Σ3(111) grain boundary in W, second form, with S for its roomy atom by LDA (SIESTA, on a learned potential's structure, single-ζ) -> specific resistance 1.447 fΩ m²
Σ3(111) grain boundary in Cu with B in hole 1 and B for its roomy atom by r2SCAN (CP2K, on a learned potential's structure) -> specific resistance 0.4794 fΩ m²
a (10-14) grain boundary in Ru, second form, with its tight atom taken out by LDA (CP2K, unrelaxed, minimal basis) -> specific resistance 0.5302 fΩ m²
Σ5(310) grain boundary in Cu with O for its roomy atom and S for its tight atom by LDA (SIESTA, on a learned potential's structure, single-ζ) -> specific resistance 1.698 fΩ m²
Mo Σ3(111) with O_i at GB site 1 by LDA (SIESTA, unrelaxed, basis: double-ζ polarised, transmission mesh ang: 130) -> specific resistance 0.7736 fΩ m²
a Σ9(221) grain boundary in Cu with C in hole 1 and C in hole 3 and C for its roomy atom and C for its tight atom by r2SCAN (CP2K, on a learned potential's structure, mesh ang: 28, transmission mesh ang: 130) -> specific resistance 1.590 fΩ m²
(11-21) GB in Ru with C inserted in interstice 1 by r2SCAN (our DFT code, on a learned potential's structure) -> specific resistance 0.6416 fΩ m²
Σ3 (112) twin boundary in iridium with silicon replacing the host atom at the crowded site by LDA (SIESTA, on a learned potential's structure, single-ζ) -> specific resistance 0.7835 fΩ m²
Cu Σ5(310) GB + V_Cu (loose site) by r2SCAN (CP2K, on a learned potential's structure) -> specific resistance 0.3493 fΩ m²
Σ17(410) grain boundary in Mo, second form, with S for its roomy atom and S for its tight atom by LDA (SIESTA, on a learned potential's structure, single-ζ) -> specific resistance 0.9552 fΩ m²
a Σ3(112) grain boundary in Mo with C in hole 1 by r2SCAN (our DFT code, on a learned potential's structure) -> specific resistance 1.045 fΩ m²
Σ3(112) W grain boundary co-doped with B at interstitial position 1 and Si on the small-volume W site (2-fold cell) by LDA (SIESTA, unrelaxed, basis: double-ζ polarised, transmission mesh ang: 130) -> specific resistance 1.457 fΩ m²
Σ5(310) Cu GB with S_Cu at the compressed site by LDA (SIESTA, on a learned potential's structure, single-ζ) -> specific resistance 0.792 fΩ m²
Rh Σ5(210) grain boundary with S at interstitial site 1 by LDA (CP2K, on a learned potential's structure) -> specific resistance 0.5903 fΩ m²
Σ3(112) GB of Mo with O_i at site 1 and S_Mo at the loose site (3× cell) by LDA (SIESTA, unrelaxed, basis: double-ζ polarised) -> specific resistance 0.9142 fΩ m²
Σ3(112) GB in pure Mo by LDA (SIESTA, on a learned potential's structure, single-ζ) -> specific resistance 0.5863 fΩ m²
a Σ11(113) grain boundary in Ir with B in hole 1 and H in hole 2 by LDA (CP2K, unrelaxed, minimal basis) -> specific resistance 0.3248 fΩ m²
(20-21) Ru GB with S solute occupying the substitutional site with more free volume by LDA (CP2K, unrelaxed, minimal basis) -> specific resistance 0.4468 fΩ m²
(10-12) GB in Ru with interstitial C at site 2 and S substituting for Ru at the compressed site by LDA (SIESTA, unrelaxed, minimal basis) -> specific resistance 0.5966 fΩ m²
(10-11) grain boundary in Ru with interstitial O at site 2 and substitutional O at the tight site by LDA (CP2K, on a learned potential's structure) -> specific resistance 0.9039 fΩ m²
W Σ5(310) grain boundary with B at interstitial site 1 by LDA (SIESTA, unrelaxed, minimal basis) -> specific resistance 0.6577 fΩ m²
Σ19(331) grain boundary in Rh with F for its roomy atom and F for its tight atom by LDA (CP2K, unrelaxed, minimal basis) -> specific resistance 0.8136 fΩ m²
Σ13(320) Cu grain boundary with C at interstitial site 1, O at interstitial site 3 and substitutional C at the spacious site by LDA (SIESTA, unrelaxed, minimal basis) -> specific resistance 1.562 fΩ m²
a Σ11(113) grain boundary in Rh with B in hole 1 and B in hole 2 by LDA (SIESTA, unrelaxed, minimal basis) -> specific resistance 0.3978 fΩ m²